{"formula": "hexagonal Li1 Nb1 O2", "sg": "P-6m2, no. 187", "xc": "PBE", "remark": "doubtful: it includes the strain energy of another functional's geometry", "energy relative to the P63/mmc order [meV/atom]": 560.2}